| Compound | Case | Theory | Remark | Result |
|---|---|---|---|---|
| the reaction Ni(tmeda)Cl* → Ni(tmeda)* + Cl* on Al/Ni-terminated NiAl(110) | tmeda: tetramethylethylenediamine | harmonic transition-state theory on optB88-vdW//rev-vdW-DF2 | the same calculation in rev-vdW-DF2 missed its lab check on barriers; no saddle, as the path falls straight to the products | log10 of the rate constant of the forward reaction in s⁻¹ at 200 °C 11.0; log10 of the rate constant of the forward reaction in s⁻¹ at 300 °C 11.3; log10 of the rate constant of the forward reaction in s⁻¹ at 400 °C 11.5; log10 of the reverse rate coefficient in s⁻¹ per surface site at 300 °C, for unit coverages of the reacting species 11.5 |
| amorphous In-Zn oxide (In:Zn = 1:2) | O atom (bonded to 2 In and 2 Zn; 1.86 Å from the defect) at interstitial H (charge +1; as a hydroxyl; nearest metals Zn at 2.5 Å, In at 2.5 Å, In at 2.7 Å, In at 2.7 Å and In at 2.8 Å) | HSE06 on r2SCAN geometries | such values missed their lab check; a learned potential made the glass | ¹⁷O NMR quadrupolar coupling parameter C_Q -3.33 MHz |